Computed values

Q: What does HSE06 + transition-state theory with a kT/h prefactor give for a Ge dangling bond with three Ge back-bonds in the near-interface region of Ge(111) covered by GeO2 (1.0 Å into the Ge from interface 1, total charge 0, reaction: Ge• + H2 → Ge-H + H) (remark: one path at one site in one model; the released atom ends up bonded, not free; may include a change elsewhere in the stack; not checked against measurements)?
A: The log10 of the zero-point-corrected reverse rate per second (at 125 °C) is 2.2 and the log10 of the zero-point-corrected reverse rate per second (at 400 °C) is 6.8.

Q: What does DFT-r2SCAN give for an In atom (bonded to 5 O; 3.93 Å from the defect) at interstitial H (charge -1; as H on metal; nearest metals Zn at 1.6 Å, In at 2.0 Å, In at 2.7 Å, Zn at 2.7 Å and Zn at 2.8 Å) in a-InZnO (In:Zn = 1:1) (remark: not checked against measurements; a learned potential made the glass; usually not the lowest form at this charge; includes a lasting rearrangement of the glass; without the cell's charged background, about 0.2 eV higher per unit of positive charge; with the core hole its sign may differ)?
A: The initial-state In 1s binding-energy shift (relative to its element's mean in the defect-free film) is -0.03 eV and the initial-state In 1s binding-energy shift (relative to the same atom without the defect) is -0.47 eV.

Q: What does ωB97X-D3(BJ) give for the gas-phase protolysis Ti(CH3)2Cp2 + N2H4 → Ti(NH2NH)(CH3)Cp2 + CH4?
A: The activation entropy at 298 K and 1 bar (from separated reactants, singlet path) is -176.5 J/(mol K) and the zero-point contribution to the activation enthalpy (from separated reactants, singlet path) is -3.8 kJ/mol.

Q: What does HSE06 on r2SCAN geometries give for an O atom (bonded to 3 In and 1 Zn; 3.58 Å from the defect) at an O vacancy holding one H (charge -1; as H on metal; the missing O was bonded to 1 In, 1 Ga and 1 Zn; nearest metals In at 1.8 Å, Zn at 2.1 Å, Ga at 2.3 Å, In at 3.2 Å and In at 3.3 Å) in amorphous In-Ga-Zn-O (In:Ga:Zn = 2:3:1) (remark: such values missed their lab check; a learned potential made the glass; it may ionize in a larger cell; metals trap two of the electrons, and in HSE06 such forms are almost never as stable as charge +1; includes a lasting rearrangement of the glass)?
A: The quadrupole coupling C_Q of ¹⁷O is -2.24 MHz.

Task: estimate the rev-vdW-DF2 result for the band of the bend of OH bonded to Ga and Mo (mixed with the Mo-Cl stretch of Cl bonded to Mo; the lower in wavenumber of 2 such; one mode per cell) at the reacting site after the step O-H* + MoO2Cl2 → O-MoO2Cl* + HCl on a-InGaZnO4 surface at a coverage of 6.9 OH/nm² (1.2 nm² supercell) (remark: not checked against measurements; one small patch, and a learned potential made the glass; the product may have lower forms; less sure, as it couples to atoms that were held).
Answer: infrared intensity (per cell, field normal to the surface) 0.7 km/mol

Q: What does r2SCAN+rVV10 give for a bilayer of GaSe-type Ga2SSe (S-Ga-Ga-Se from the bottom) with its upper layer shifted 1/6 of the cell's long diagonal from AbbA AbbA stacking (sites lettered from the bottom, anions in capitals, AbbA BccB is at 1/3) (remark: not checked against measurements)?
A: The energy relative to AbbA BccB stacking is 40.95 meV per unit cell, the interlayer spacing between the facing atomic planes is 3.616 Å and the electrostatic potential step (vacuum above minus below) is 440.5 mV.

Q: What does HISS + one-dimensional multiphonon theory with HSE06 coupling give for Y on C's site in C (Fd-3m) (net spin 1 μB at charge +2 and 0 μB at charge +1) (remark: may be a broken-symmetry spin state; the spin is unsure; from an extrapolated curve; depends on where the coupling is taken; such values missed their lab check badly, and real capture can be far faster)?
A: The direct multiphonon capture cross-section at 300 K (hole capture at charge +1) is 4.2e-18 cm².

Task: estimate the HSE06 on r2SCAN geometries result for a Ga atom (bonded to 5 O; 3.44 Å from the defect) at interstitial H (charge +1; as a hydroxyl; nearest metals Ga at 2.5 Å, Ga at 2.6 Å, Ga at 3.1 Å, Ga at 3.4 Å and Ga at 3.5 Å) in a-GaZnO (Ga:Zn = 5:1) (remark: such values missed their lab check; a learned potential made the glass).
Answer: quadrupole coupling C_Q of ⁷¹Ga 7.2 MHz

Task: estimate the DFT-r2SCAN result for P on S's site in zinc-blende ZnS (F-43m) (charge +3, C1 symmetry, local vibrational mode: the 4th highest of 4 found about its light atoms, mostly of atoms other than the defect's P, in a phonon gap) (remark: the defect has a further local mode, which wasn't calculated; the cell may be too small).
Answer: share of the mode's kinetic energy (on an S 2.19 Å from the defect's P) 0.43, share of the mode's kinetic energy (on an S 2.17 Å from the defect's P) 0.31, share of the mode's kinetic energy (on a nearby Zn, the higher in share of 2 such) 0.10 and share of the mode's kinetic energy (on a nearby Zn, the lower in share of 2 such) 0.02

Q: What does RPBE on PBEsol geometries give for Nb-site Ga impurity at the screw dislocation (b = 1/2⟨111⟩) in Nb (Im-3m) (b = 1/2⟨111⟩, line direction ⟨111⟩, defect spacing of 8.5 Å along the line) (remark: the same calculation in r2SCAN missed its lab check in other metals)?
A: The binding energy to the dislocation (positive if they attract) is 0.13 eV.

Task: estimate the PW6B95-D3(BJ)//ωB97X-D3(BJ) result for the gas-phase oxidative addition Mo(CH2CHCH2)Cp(CO) + CH4 → MoH(CH2CHCH2)(CH3)Cp(CO) (remark: the same calculation in ωB97M-V missed its lab check on transition metals' reaction enthalpies; the path may end in a higher isomer of the product).
Answer: reaction enthalpy at 298 K 3.5 kJ/mol

Task: estimate the DFT-HSE06 result for niobium on the silicon site (Nb_Si) in 4H-SiC (4H polytype, charge -1, spin 1, on the quasi-cubic site of Si, about C3v symmetry, nucleus: C with 4 Si at 1.88 Å, 4.24 Å from the atom with the most spin, mean of 6 alike).
Answer: principal ¹³C hyperfine value (smallest in size) 4.02 MHz, principal ¹³C hyperfine value (middle in size) 4.23 MHz, principal ¹³C hyperfine value (largest in size) 5.40 MHz and core-polarization part of the isotropic ¹³C hyperfine coupling -0.21 MHz